{"formula": "monoclinic NiCu7", "sg": "C2/m", "xc": "PBEsol", "density of states N(E) averaged over approximately EF ± 0.2 eV [states/eV per atom]": 0.384}
{"formula": "tetragonal LaMnAg2", "sg": "P4/mmm", "xc": "LDA (VWN)", "density of states N(E) averaged over approximately EF ± 0.2 eV [states/eV per atom]": 0.766, "mean Fermi velocity ⟨vF⟩ [10⁵ m/s]": 3.940, "spin polarization near the Fermi level [%]": -21.60, "largest atomic spin magnetic moment [μ_B]": 3.784}
{"formula": "orthorhombic CSi7", "sg": "Amm2", "xc": "r2SCAN", "density of states N(E) averaged over approximately EF ± 0.2 eV [states/eV per atom]": 0.054}
{"formula": "B2 AlRu", "xc": "r2SCAN", "density of states N(E) averaged over approximately EF ± 0.2 eV [states/eV per atom]": 0.757, "mean Fermi velocity ⟨vF⟩ [10⁵ m/s]": 5.816}
{"formula": "tetragonal Fe2Pd", "sg": "I4/mmm", "xc": "PBE", "density of states N(E) averaged over approximately EF ± 0.2 eV [states/eV per atom]": 0.803, "mean Fermi velocity ⟨vF⟩ [10⁵ m/s]": 3.540, "spin polarization near the Fermi level [%]": -61.13, "largest atomic spin magnetic moment [μ_B]": 2.761}
{"formula": "Li4NbO4", "sg": "I4/m", "case": "+1.5% uniaxial strain along [100], other dimensions held", "xc": "PBE", "density of states N(E) averaged over approximately EF ± 0.2 eV [states/eV per atom]": 0.032, "elastic strain energy [meV/atom]": 0.812, "axial stress under uniaxial loading (tensile positive) [GPa]": 1.746}
{"formula": "Sn3Ge6Si", "sg": "R3m", "case": "+1% biaxial strain in the (0001) plane", "xc": "TPSS", "density of states N(E) averaged over approximately EF ± 0.2 eV [states/eV per atom]": 0.043}
{"formula": "ordered Hf0.75Ti0.25SeTe", "case": "2D form", "xc": "PBE", "density of states N(E) averaged over approximately EF ± 0.2 eV [states/eV per atom]": 0.232}
{"formula": "monoclinic ordered Hf0.25Zr0.5Ti0.25N", "sg": "C2/m", "case": "+2% uniaxial strain along [001], other dimensions held", "xc": "rev-vdW-DF2", "density of states N(E) averaged over approximately EF ± 0.2 eV [states/eV per atom]": 0.388}
{"formula": "NbW2S5Se", "case": "2D form, -3% uniaxial strain along a shortest lattice vector", "xc": "PBEsol", "density of states N(E) averaged over approximately EF ± 0.2 eV [states/eV per atom]": 0.430}
{"formula": "rhombohedral CuBiTe2", "sg": "R-3m", "case": "at 6 GPa", "xc": "WC", "density of states N(E) averaged over approximately EF ± 0.2 eV [states/eV per atom]": 0.332, "mean Fermi velocity ⟨vF⟩ [10⁵ m/s]": 7.713}
{"formula": "trigonal In2GaTe2Se", "sg": "P3m1", "case": "-4.5% biaxial strain in the (0001) plane", "xc": "r2SCAN", "density of states N(E) averaged over approximately EF ± 0.2 eV [states/eV per atom]": 0.388}